Calculated properties

formula  symmetry  system  method  remark  result  experiment
PdNiGe2  Pmm2  (110) surface, 9.7 Å film  PBE  -  surface energy 0.6 J/m2  -
HfZr$_2$TiO$_8$ (hafnium zirconium titanium oxide)  C222, no. 21  neutral hafnium-on-zirconium antisite defect, 36-atom simulation cell, with respect to the elemental phases  r2SCAN  doubtful  defect formation enthalpy ΔH$_f$ -0.2 eV  -
Hf1 O8 Si1 Ti1 Zr1  I$\bar{4}$m2, no. 119  -  PBEsol  -  V/N 12 Å3/atom  -
IrGe (iridium germanide)  Pnma, no. 62  -  PBEsol  -  density of electronic states g(E) within roughly 0.2 eV on either side of the Fermi level 0.559 states/eV per atom  -
α-quartz GeO$_2$  -  (0001) facet, 9.5 Å thick  HSEsol  -  calculated electronic band gap 5.4 eV  bulk GeO2 (hexagonal, quartz type, P3121): band gap = 6.6 eV
GaSb  P3m1  Mg substituting for Ga, 1 in 18  r2SCAN  -  a 4.334 Å; c-axis length 7.148 Å; mean dopant–neighbour distance over the 4 closest atoms 2.746 Å; change in average atomic volume 0.773 %  -
Nb2W2MoS10  -  As substituting for S (site 4 of 5) in a sheet, 1 in 20  MACE-MPA-0 (machine-learned potential)  -  substitution energy E$_{sub}$ 1.6 eV  -
C1 Hf2 N1  R$\bar{3}$m, no. 166  (10$\bar{1}$0) facet, 4.6 Å thick  LDA  -  work function Φ 4.5 eV  -